Simulation summary

Calculations on a neutral vacancy on the Ti sublattice (VTi) (site 3 of 4) in Hf₃TaTi₄Si₈ [Pm] (32 atoms per supercell, pure elements as reference) with LAK (remark: doubtful: it includes the strain energy of another functional's geometry) yield an E_f of 3.17 eV. Calculations on a neutral vacancy on the Se sublattice (VSe) (site 4 of 5) in In₅Ga₃Se₅S₃ [P1] (32 atoms per supercell, pure elements as reference) with optB86b-vdW (remark: doubtful: it includes the strain energy of another functional's geometry) yield an E_f of 2.26 eV. With DFT-PBE, we obtain for a neutral N vacancy (site 3 of 4) in B3N2P [Cm] (36-atom cell, from the pure elements) (remark: doubtful: it includes the strain energy of another functional's geometry) an E_f of 2.62 eV. With DFT-r2SCAN, we obtain for a neutral In-on-As antisite (InAs) (site 1 of 2) in In₃As₂Sb [P3m1] (24 atoms per supercell, pure elements as reference) (remark: doubtful) an E_f of 1.87 eV. With PET-MAD-S 1.6 (machine-learned potential), we obtain for a neutral vacancy on the S sublattice (VS) (site 6 of 7) in Cd₆ZnS₇ [P1] (28 atoms per supercell, pure elements as reference) an E_f of 3.03 eV. Calculations on a neutral Al vacancy (site 1 of 2) in ScInAl2O6 [R3] (40-atom cell, from the pure elements) with DFT-PBEsol yield an E_f of 12.13 eV. Calculations on a neutral Sn vacancy in CdSnO3 [R32] (30-atom cell, from the pure elements) with MACE-MPA-0+D3(BJ) (machine-learned potential) yield an E_f of 10.04 eV. Calculations on a neutral vacancy on the Fe sublattice (VFe) in Bi₂FeAlO₆ [R3] (40 atoms per supercell, pure elements as reference) with DFT-PBEsol (remark: not the ground state) yield an E_f of 3.35 eV. Calculations on a neutral B interstitial defect (Bᵢ) in Ti₆CN₅ [Cmmm] (24 atoms per supercell, pure elements as reference) with WC (remark: doubtful: it includes the strain energy of another functional's geometry) yield an E_f of 4.36 eV. With DFT-PBEsol, we obtain for a neutral Si-on-Ge antisite (SiGe) in SnGe₂SiO₈ [C2/m] (36 atoms per supercell, pure elements as reference) (remark: doubtful) an E_f of -2.72 eV. With PBE+D3(BJ), we obtain for a neutral Sn interstitial in Sn2Pt2S7Se [P3m1] (36-atom cell, from the pure elements) an E_f of 0.97 eV. With r2SCAN+D3(BJ), we obtain for a neutral Mo vacancy (site 2 of 3) in Mo3ReS6Se2 [Cm] (24-atom cell, from the pure elements) an E_f of 5.81 eV. Calculations on a neutral vacancy on the Ga sublattice (VGa) (8-fold site) in Li₄PtPdGa₂ [R3m] (32 atoms per supercell, pure elements as reference) with DFT-PBE yield an E_f of 1.78 eV. With DFT-PBEsol, we obtain for a neutral vacancy on the Si sublattice (VSi) (next to 5 Si, 3 Ta and 2 W) in TaW₂Si₆ [C2/m] (27 atoms per supercell, pure elements as reference) an E_f of 3.19 eV. With DFT-PBE, we obtain for a neutral Mo-on-Cu antisite (MoCu) (3-fold site) in Cu₂SnMoS₆ [R3] (30 atoms per supercell, pure elements as reference) an E_f of -0.49 eV. With DFT-PBEsol, we obtain for a neutral C vacancy in Ge7C [P-43m] (32-atom cell, C-rich) an E_f of -0.61 eV. With DFT-PBEsol, we obtain for a neutral Li interstitial in Na6Cl5I [Cmmm] (24-atom cell, from the pure elements) an E_f of 1.74 eV. With DFT (LDA), we obtain for a neutral Al-on-Sb antisite (next to 1 Al and 3 Ga) in GaAlSb2 [Cm] (under -1% of biaxial strain in the (11-20) plane, 32-atom cell, from the pure elements) (remark: doubtful: it includes the strain energy of another functional's geometry) an E_f of 1.82 eV. Calculations on a neutral H interstitial defect (Hᵢ) in 2H-WSe₂ (W-rich limit, 24-atom supercell) with DFT-PBEsol (remark: doubtful: it includes the strain energy of another functional's geometry) yield an E_f of 0.96 eV. Calculations on a neutral vacancy on the C sublattice (VC) (4-fold site) in PbSi₄C₅ [I-4] (30 atoms per supercell, pure elements as reference) with DFT-PBE (remark: doubtful: it includes the strain energy of another functional's geometry) yield an E_f of 4.61 eV. With DFT (LDA), we obtain for a neutral Pd-on-Hg antisite (PdHg) in Pd₂SbHg [Fm-3m] (32 atoms per supercell, pure elements as reference) (remark: doubtful) an E_f of -0.33 eV. With DFT-PBE, we obtain for a neutral vacancy on the Si sublattice (VSi) in ordered Ge₀.₅Si₀.₅O₂ [P2₁] (24 atoms per supercell, pure elements as reference) (remark: doubtful: it includes the strain energy of another functional's geometry) an E_f of 14.88 eV. Calculations on a neutral Si vacancy (next to 5 Si and 5 W) in NbW2Si6 [C2/m] (27-atom cell, from the pure elements) with DFT-PBE yield an E_f of 2.84 eV. With DFT-r2SCAN, we obtain for a neutral vacancy on the Se sublattice (VSe) (site 2 of 3) in ordered WS₁.₂₅Se₀.₇₅ [Cm] (24 atoms per supercell, pure elements as reference) (remark: doubtful: it includes the strain energy of another functional's geometry) an E_f of 2.87 eV.